- TiAg [Pmma], -1.2% biaxial strain in the (010) plane: DFT (r2SCAN) longest Ag–neighbour distance in the first coordination sphere 2.949 Å, strain perpendicular to the (010) plane 1.490 %
- PdPt5Ag2 [Immm], -1.6% uniaxial strain along [001]: DFT (r2SCAN) longest Ag–neighbour distance in the first coordination sphere 2.806 Å, average lateral strain 0.622 %
- Cu2Au2Ag [C2/c], +0.75% biaxial strain in the (001) plane: DFT (r2SCAN) longest Ag–neighbour distance in the first coordination sphere 2.882 Å, strain perpendicular to the (001) plane -0.859 %
- Y2CuAgSn [Amm2], at 6 GPa: DFT (r2SCAN) longest Ag–neighbour distance in the first coordination sphere 2.979 Å, relative volume change -6.750 %
- Sr2Ag2AsPO8 [Amm2], +1% uniaxial strain along [010]: DFT (r2SCAN) longest Ag–neighbour distance in the first coordination sphere 2.557 Å, average lateral strain -0.270 %
- Au3Ag2 [C2/m], +1.2% biaxial strain in the (001) plane: DFT (r2SCAN) longest Ag–neighbour distance in the first coordination sphere 2.946 Å, strain perpendicular to the (001) plane -1.708 %
- AgCu2AuSn2 [I4mm], +3.6% shear strain between [110] and [001]: DFT (r2SCAN) (remark: doubtful: two programs disagree under PBEsol) longest Ag–neighbour distance in the first coordination sphere 3.316 Å
- CuAgZnSiSTe3 [P1], +1.6% biaxial strain in the (001) plane: hybrid DFT (HSE06) longest Ag–neighbour distance in the first coordination sphere 2.783 Å, strain perpendicular to the (001) plane -1.918 %